## natrolite (Na2Al2Si3O10·2H2O), (100) face, half a layer of O termination above SiOH, half a layer of O and O, from the bulk band edges
HSE06 results
electron affinity: 1.82 eV

## cubic HfO2 [Fm-3m], (111) surface, ending in O over Hf, from the bulk band edges
r²SCAN results
electron affinity: 2.81 eV
observed: HfO2 (phase not stated): electron affinity = 2.7 eV

## ZnInGaSe4 [I-4], (100) surface, ending in 2 Se over ZnInGa, from the bulk band edges
r2SCAN+rVV10 results
electron affinity: 4.87 eV

## NaAlF4 (sodium tetrafluoroaluminate) [Cmcm, no. 63], (001) face, half a layer of F termination above NaAlF, from the bulk band edges
r²SCAN results
electron affinity: 2.54 eV